Simulation summary

Crystal & Symmetry & Method & Remark & Energy of mixing from MnCo and MnNi in the Pmma structure [meV/atom] \\
\hline
monoclinic NiCoMn$_2$ & C2/m & BLYP & doubtful: it includes the strain energy of another functional's geometry & 14.55 \\